{"compound": "OSeSr2", "space_group": "P4/mmm, no. 123", "method": "PET-OMAD-S (machine-learned potential)", "remark": "doubtful: the cell and its end members may not have kept one structure", "mixing enthalpy with respect to Fm-3m SrO and Fm-3m SrSe [meV atom⁻¹]": 358.5}